Computed values

* trigonal Sr₂IrZn₆ [#164]: DFT-r2SCAN permittivity at 633 nm (ε1) -6.5, permittivity at 633 nm (ε2) 17
* tetragonal Ca₂La₂Co [#123]: DFT-r2SCAN permittivity at 633 nm (ε1) -2.1, permittivity at 633 nm (ε2) 17
* tetragonal Ti₂Cu [#139]: DFT-r2SCAN permittivity at 633 nm (ε1) -2.2, permittivity at 633 nm (ε2) 30
* cubic Cs₄Au₃ [#220]: DFT-r2SCAN permittivity at 633 nm (ε1) 1.7, permittivity at 633 nm (ε2) 0.50
* tetragonal La₂TiPd₃Ge₄ [#115]: DFT-r2SCAN permittivity at 633 nm (ε1) -0.80, permittivity at 633 nm (ε2) 18
* V5MoAl2 [I4/mmm]: DFT-r2SCAN permittivity at 633 nm (ε1) -1.2, permittivity at 633 nm (ε2) 37
* tetragonal Li₂RhPtCd₂In₂ [#115]: DFT-r2SCAN permittivity at 633 nm (ε1) -6.9, permittivity at 633 nm (ε2) 6.7
* tetragonal Cu₄Au₃Al₄ [#139]: DFT-r2SCAN permittivity at 633 nm (ε1) -12, permittivity at 633 nm (ε2) 17
* monoclinic Y₆SbP₂Se₃ [#12]: DFT-r2SCAN permittivity at 633 nm (ε1) 3.5, permittivity at 633 nm (ε2) 2.9
* BaPtAuBi2 [P21/m]: r2SCAN+rVV10 permittivity at 633 nm (ε1) 0.32, permittivity at 633 nm (ε2) 15
* tetragonal SrCuBiAs [#129]: r2SCAN+rVV10 permittivity at 633 nm (ε1) -2.4, permittivity at 633 nm (ε2) 2.2
* tetragonal MgMo₄Ir₅ [#123]: DFT-r2SCAN permittivity at 633 nm (ε1) -0.77, permittivity at 633 nm (ε2) 36
* orthorhombic Sc₂Ni₂Ga [#71]: DFT-r2SCAN permittivity at 633 nm (ε1) -0.30, permittivity at 633 nm (ε2) 18
* tetragonal NiPdAu [#129]: DFT-r2SCAN permittivity at 633 nm (ε1) -11, permittivity at 633 nm (ε2) 17
* monoclinic Ca₂Ni₃Ge₂ [#12]: DFT-r2SCAN permittivity at 633 nm (ε1) -1.9, permittivity at 633 nm (ε2) 13
* tetragonal Sr₂AgGa [#123]: DFT-r2SCAN permittivity at 633 nm (ε1) -5.8, permittivity at 633 nm (ε2) 12
* cubic Ra₂YIrO₆ [#225]: DFT-r2SCAN permittivity at 633 nm (ε1) 6.0, permittivity at 633 nm (ε2) 0.91
* monoclinic CuZnP [#5]: DFT-r2SCAN permittivity at 633 nm (ε1) 22, permittivity at 633 nm (ε2) 12
* orthorhombic TiRu₄Si₃ [#47]: DFT-r2SCAN permittivity at 633 nm (ε1) 18, permittivity at 633 nm (ε2) 19
* TiNiAu [I4mm]: DFT-r2SCAN permittivity at 633 nm (ε1) 17, permittivity at 633 nm (ε2) 20
* rhombohedral Y₂Zn₁₂Ga₅ [#166]: DFT-r2SCAN permittivity at 633 nm (ε1) -10, permittivity at 633 nm (ε2) 35
* tetragonal BaSc₂Bi₂ [#139]: r2SCAN+rVV10 permittivity at 633 nm (ε1) 9.8, permittivity at 633 nm (ε2) 10
* tetragonal AgAu₇Zn₂ [#139]: DFT-r2SCAN permittivity at 633 nm (ε1) -19, permittivity at 633 nm (ε2) 7.8
* YRu2Al2B [P4/mmm]: DFT-r2SCAN permittivity at 633 nm (ε1) 2.0, permittivity at 633 nm (ε2) 11
* tetragonal Mg₂AgGa [#123]: DFT-r2SCAN permittivity at 633 nm (ε1) -26, permittivity at 633 nm (ε2) 9.9
* cubic ScPd₇ [#225]: DFT-r2SCAN permittivity at 633 nm (ε1) -6.3, permittivity at 633 nm (ε2) 16
* tetragonal ScZrTa₂C₄ [#139]: DFT-r2SCAN permittivity at 633 nm (ε1) 7.6, permittivity at 633 nm (ε2) 12
* NbNi6Zn5 [P2/m]: DFT-r2SCAN permittivity at 633 nm (ε1) -1.0, permittivity at 633 nm (ε2) 27
* triclinic Mg₂Pd₆BP [#2]: DFT-r2SCAN permittivity at 633 nm (ε1) -0.14, permittivity at 633 nm (ε2) 18
* tetragonal PrCo₂B₂ [#139]: DFT-r2SCAN permittivity at 633 nm (ε1) 2.8, permittivity at 633 nm (ε2) 18
* Ca4Pd3Au [P4/mmm]: DFT-r2SCAN permittivity at 633 nm (ε1) -12, permittivity at 633 nm (ε2) 8.5
* YRuPtSi2 [I-4m2]: DFT-r2SCAN permittivity at 633 nm (ε1) 2.8, permittivity at 633 nm (ε2) 19